Computed values

Calculations on Fe₂Ni (space group I4/mmm, tetragonal) with PBE yield a density of states within about 0.2 eV of the Fermi level of 0.804 states/eV per atom, a mean Fermi velocity of 3.584 10⁵ m/s, a spin polarisation near the Fermi level of -39.76 % and a largest spin moment on one atom of 2.542 μB. With PBE, we obtain for CaLi2Si2 (space group I4/mmm) (at 6 GPa) a density of states within about 0.2 eV of the Fermi level of 0.285 states/eV per atom. With PBE, we obtain for TiNbRu₄IrAl₃ (space group Amm2, orthorhombic) a density of states within about 0.2 eV of the Fermi level of 0.387 states/eV per atom. Calculations on Ga₂NP (space group P6̄m2, hexagonal) with LDA (remark: doubtful) yield a density of states within about 0.2 eV of the Fermi level of 0.097 states/eV per atom. With PBE, we obtain for Zn₃Sb₂ (space group Pn3̄m, cubic) (remark: doubtful) a density of states within about 0.2 eV of the Fermi level of 0.260 states/eV per atom. Calculations on WNiSi₂ (space group P4/mmm, tetragonal) with r2SCAN yield a density of states within about 0.2 eV of the Fermi level of 0.422 states/eV per atom and a mean Fermi velocity of 5.109 10⁵ m/s. Calculations on Ti₃PtSi₄ (space group Pm, monoclinic) (+1.6% biaxial strain parallel to (001), zero out-of-plane strain) with PBEsol yield a density of states within about 0.2 eV of the Fermi level of 0.662 states/eV per atom and a mean in-plane stress, positive in tension of 5.554 GPa. Calculations on Pt3Se4Te2 (space group P-3m1) (P-3m1 order with 33% unlike pairs) with PBE+D3(BJ) (remark: doubtful) yield a density of states within about 0.2 eV of the Fermi level of 0.354 states/eV per atom. With PBEsol, we obtain for Ni2MnGa (space group Fm-3m) a density of states within about 0.2 eV of the Fermi level of 0.678 states/eV per atom, a mean Fermi velocity of 4.209 10⁵ m/s, a spin polarisation near the Fermi level of -31.28 % and a largest spin moment on one atom of 3.183 μB. In experiments on it, the ordered moment is 3.84 μB (L2_1 austenite, for Mn, neutron diffraction). With PBEsol, we obtain for MnFePdNi₅ (space group P4/mmm, tetragonal) (biaxial ε_∥ = +0.8%, (100) plane) a density of states within about 0.2 eV of the Fermi level of 0.704 states/eV per atom, a spin polarisation near the Fermi level of -39.74 %, a largest spin moment on one atom of 3.464 μB, an energy relative to the unstrained cell of 1.243 meV/atom and a mean in-plane stress, positive in tension of 2.154 GPa. Calculations on zinc-blende TaC with revPBE yield a density of states within about 0.2 eV of the Fermi level of 0.362 states/eV per atom, a mean Fermi velocity of 6.886 10⁵ m/s, a shear modulus (Hill average) of 78.60 GPa, a Young's modulus (Hill average) of 210.8 GPa and an energy relative to the rocksalt structure of 503.2 meV/atom. Experimentally, TaC (Fm-3m) has a shear modulus of 221 GPa and a Young's modulus of 538 GPa (preferred value). With PBEsol, we obtain for Au₆InSn (space group P4/mmm, tetragonal) a density of states within about 0.2 eV of the Fermi level of 0.310 states/eV per atom. Calculations on Zr₄InAlN₂ (space group P6̄m2, hexagonal) with PBEsol yield a density of states within about 0.2 eV of the Fermi level of 0.379 states/eV per atom. With rSCAN, we obtain for KNaVF₆ (space group F4̄3m, cubic) (biaxial ε_∥ = -2%, (001) plane) (remark: doubtful: the run may have ended in a false, metastable or unconverged electronic or spin state) a density of states within about 0.2 eV of the Fermi level of 0.600 states/eV per atom, a spin polarisation near the Fermi level of 100 % and a largest spin moment on one atom of 0.978 μB. Calculations on B1 TiC with PBEsol yield a density of states within about 0.2 eV of the Fermi level of 0.150 states/eV per atom, a Drude plasma energy (mean over directions) of 3.585 eV, a resistivity times mean free path, ρλ (mean over directions) of 23.60 10⁻¹⁶ Ω m² and a mean Fermi velocity of 5.643 10⁵ m/s. Calculations on ZrTiSi₂ (space group P2₁/m, monoclinic) (biaxial ε_∥ = -1.5%, (100) plane) with PBEsol yield a density of states within about 0.2 eV of the Fermi level of 0.299 states/eV per atom, an energy relative to the unstrained cell of 8.220 meV/atom and a mean in-plane stress, positive in tension of -5.171 GPa. Calculations on β-SrSi₂ (space group I4₁/amd, tetragonal) (+1.5% biaxial strain parallel to (001), zero out-of-plane strain) with PBEsol yield a density of states within about 0.2 eV of the Fermi level of 0.292 states/eV per atom, an energy relative to the unstrained cell of 3.420 meV/atom and a mean in-plane stress, positive in tension of 1.708 GPa. With RPBE, we obtain for CuAuO₂ (space group R3̄m, rhombohedral) (in the CuInO₂ lattice) a density of states within about 0.2 eV of the Fermi level of 0.730 states/eV per atom and a mean Fermi velocity of 2.220 10⁵ m/s. With PBE, we obtain for RhCo4Ni2 (space group R3m) a density of states within about 0.2 eV of the Fermi level of 1.253 states/eV per atom, a spin polarisation near the Fermi level of -62.80 % and a largest spin moment on one atom of 1.870 μB. With r2SCAN+D3(BJ), we obtain for Bi₂Te (space group P4/nmm, tetragonal) (at p = 1 GPa) a density of states within about 0.2 eV of the Fermi level of 0.530 states/eV per atom. Calculations on WTiO4 (space group P-6m2) (on the lattice of WMoO4) with vdW-DF2 (remark: doubtful) yield a density of states within about 0.2 eV of the Fermi level of 0.147 states/eV per atom. With LAK, we obtain for PbGe₉ (space group Imm2, orthorhombic) (-1.5% [100] uniaxial strain) a density of states within about 0.2 eV of the Fermi level of 0.043 states/eV per atom. Calculations on LaCu₂ (space group P6/mmm, hexagonal) (at p = 4.5 GPa) with LDA+SOC yield a density of states within about 0.2 eV of the Fermi level of 0.602 states/eV per atom and a mean Fermi velocity of 5.308 10⁵ m/s. With LDA, we obtain for CaWO₃ (space group Pm3̄m, cubic) (at p = 6 GPa) a density of states within about 0.2 eV of the Fermi level of 0.315 states/eV per atom. Calculations on BaTaNb₂O₆ (space group Cm, monoclinic) with BLYP yield a density of states within about 0.2 eV of the Fermi level of 0.324 states/eV per atom. Calculations on Ta2Sn (space group P63/mmc) with PBE yield a density of states within about 0.2 eV of the Fermi level of 0.823 states/eV per atom. With PBE+D3(BJ), we obtain for BaSb2 (space group P21/m) (remark: doubtful) a density of states within about 0.2 eV of the Fermi level of 0.134 states/eV per atom. With PBE, we obtain for breithauptite (NiSb) (space group P63/mmc) a density of states within about 0.2 eV of the Fermi level of 0.563 states/eV per atom and a mean Fermi velocity of 6.298 10⁵ m/s. Calculations on rock-salt TiN (space group Fm3̄m, cubic) with PBEsol yield a density of states within about 0.2 eV of the Fermi level of 0.401 states/eV per atom, a mean Fermi velocity of 7.371 10⁵ m/s, a shear modulus (Hill average) of 200.1 GPa, a Young's modulus (Hill average) of 491.7 GPa, an elastic constant C11 of 642.1 GPa and an elastic constant C12 of 131.6 GPa. In experiments on TiN (Fm-3m), the shear modulus is 210 GPa (polycrystal, 298 K), the Young's modulus is 350 GPa, the C11 is 625 GPa (cubic) and the C12 is 165 GPa (cubic). Calculations on Mo2SbS2 (space group P21/m) (-3% biaxial strain in the (001) plane, other dimensions held) with RPBE yield a density of states within about 0.2 eV of the Fermi level of 0.315 states/eV per atom. Calculations on Cu₃Sn (space group P6₃/mmc, hexagonal) with PBEsol yield a density of states within about 0.2 eV of the Fermi level of 0.271 states/eV per atom. Calculations on Hf₃ZrN₄ (space group C2/m, monoclinic) (under uniaxial strain of +3% in the [010] direction, other dimensions fixed) with PBEsol yield a density of states within about 0.2 eV of the Fermi level of 0.318 states/eV per atom, an energy relative to the unstrained cell of 14.74 meV/atom and a uniaxial stress, positive in tension of 13.44 GPa.